DFT results

| compound | case | theory | remark | polar displacement at the film center normalized to the bulk value (along the bulk polar direction) [%] | magnitude of the in-plane cation off-centering relative to the anions at the slab center [Å] | u_cation − u_anion at the slab center, projected on the normal pointing to the positive face [Å] |
|---|---|---|---|---|---|---|
| freestanding (111)-oriented HfO2 thin film 5 cation layers thick, cut from the ferroelectric orthorhombic Pca2_1 phase | polar axis c, at +3% biaxial strain, bare | r2SCAN+rVV10 | not checked against measurements | 74 | 0.188 | 0.050 |
| freestanding (101)-oriented Hf0.5Zr0.5O2 thin film 4 cation layers thick, cut from the ferroelectric orthorhombic Pca2_1 phase | polar axis c, Hf and Zr in alternate planes, with 1 × (OH⁻ added on the positive face and H⁺ added on the negative face) per 37 Å² cell | r2SCAN+rVV10 | not checked against measurements | 117 | 0.243 | 0.237 |
| a free-standing (011) film of 4 cation layers cut from polar orthorhombic (Pca21) ZrO2 | polar axis c, with 1 × (F⁻ added on the positive face and O replaced by F on the negative face) per 38 Å² cell | r2SCAN+rVV10 | not checked against measurements | 93 | 0.219 | 0.163 |